At the PBEsol (partly with r2SCAN force constants) + T-matrix and Boltzmann transport level, Zn on C's site in 4H-SiC (space group P63mc) (4H polytype, hexagonal (h) C site, charge +1, 3 unpaired electrons, no free-carrier scattering, 1e20 defects/cm³) (remark: the same calculation in r2SCAN missed its lab check on dopants that give free carriers; the defect's scattering is probably a little low; leaves out scattering by the defect's spin or reorientation; from a small supercell, whose images affect the defect strongly) shows a phonon thermal conductivity normal to the c-axis at room temperature of 162 W/m-K and a lattice thermal conductivity along the c axis at room temperature of 146 W/m-K.

At the r2SCAN + T-matrix and Boltzmann transport level, a substitutional Cu impurity in C (space group Fd-3m) (charge state 0, 3 unpaired spins, defect concentration 1e20 cm⁻³) (remark: this method missed its lab check; leaves out scattering by the defect's spin or reorientation) shows a κL (300 K, boundary MFP 20 nm) of 63.4 W/m-K, a κL (300 K, boundary MFP 100 nm) of 173 W/m-K and a κL (300 K, boundary MFP 1000 nm) of 335 W/m-K.

According to HSE06 (partly with r2SCAN force constants) + T-matrix and Boltzmann transport, Te on Si's site in diamond cubic Si (space group Fd-3m) (charge +1, 1 unpaired electron, no free-carrier scattering) (remark: the same calculation in r2SCAN missed its lab check on dopants that give free carriers; leaves out scattering by the defect's spin or reorientation; rough, as it's largely extrapolated to long waves; from a small supercell, whose images affect the defect strongly) has a lattice thermal conductivity at room temperature for a defect concentration of 1 × 10²¹ cm⁻³ of 20.9 W/m-K.

At the r2SCAN + T-matrix and Boltzmann transport level, an Er atom occupying an Al lattice site in sapphire (Al₂O₃) (defect conc. 1E20/cm³, charge 0) (remark: this method missed its lab check; may not be converged in the phonon mesh) shows a phonon thermal conductivity normal to the c-axis at room temperature of 25.9 W/m-K and a lattice thermal conductivity along the c axis at room temperature of 26.9 W/m-K.

At the HSE06 (partly with r2SCAN force constants) + T-matrix and Boltzmann transport level, a Sb atom occupying an Al lattice site in 2H-AlN (neutral charge state, isotropic average) (remark: the same calculation in r2SCAN missed its lab check) shows a lattice thermal conductivity (LTC) with 1 × 10^17 defects/cm^3 at room temperature of 337 W/m-K, a lattice component of the thermal conductivity at room temperature with 1 × 10¹⁸ defects per cm³ of 316 W/m-K, a phonon thermal conductivity at room temperature and a defect density of 1 × 10¹⁹ cm⁻³ of 237 W/m-K, a κ_latt(300 K) at a defect concentration of 1×10²⁰ cm⁻³ of 102 W/m-K and a lattice thermal conductivity at room temperature for a defect concentration of 1 × 10²¹ cm⁻³ of 26.8 W/m-K.

At the HSE06 (partly with r2SCAN force constants) + T-matrix and Boltzmann transport level, a Fe atom occupying a Ga lattice site in GaInZnO₄ (space group R3m) (ordered cell, q = +1, 4 unpaired spins, no phonon-electron scattering, n_def = 1e20 cm⁻³, isotropic average) (remark: the same calculation in r2SCAN missed its lab check on dopants that give free carriers; leaves out scattering by the defect's spin or reorientation; the change in the bonds probably reaches beyond the atoms calculated; the real, disordered material conducts heat much less well) shows a LTC at room temperature with the defect modelled solely by its mass difference ΔM of 25.3 W/m-K.